[r2SCAN] Li12Mg5Al12 intermetallic (I-43m, no. 217): formation energy = -0.09 eV/atom